crystal; case; method; remark; result
amorphous InGaZnO_x (In/Ga/Zn molar ratio 3/1/1); Zn atom (bonded to 5 O at 1.97 to 2.13 Å), pristine structure from quench run 2; HSE06 on r²SCAN geometries; "such values missed their lab check; a learned potential made the glass"; quadrupole coupling C_Q of ⁶⁷Zn 22.2 MHz
F_O in a-InGaZnO₄; O site originally coordinated by Ga (2.02 Å) and three In (2.11, 2.16, 2.29 Å), EF at the CBM, referenced to ½F₂ and ½O₂; r2SCAN meta-GGA; "a learned potential made the glass; not checked against measurements; one site in one model; in a larger cell the conduction band may take its electrons"; formation energy (charge -1) 1.94 eV
an isolated pair of neutral Rb and Zr atoms; lowest electronic state found, head-on collision, by centre-of-mass energy; scalar-relativistic ωB97M-V; not checked against measurements; "distance of closest approach (at 1000 eV) 0.639 Å; distance of closest approach (at 3000 eV) 0.4587 Å"
ZnO (P63mc) with H on 6.25% of the O sites (2.6×10²¹ cm⁻³); periodic array of neutral dopants, at the undoped r2SCAN lattice, site symmetry 3m, no spin-orbit coupling; r2SCAN meta-GGA; "not checked against measurements; another form is close in energy, and other methods may prefer it"; "Fermi level above the conduction band edge (undoped host with as many electrons in rigid bands) 1.769 eV; density of states at the Fermi level (undoped host with as many electrons in rigid bands) 3.3e+21 per eV per cm³"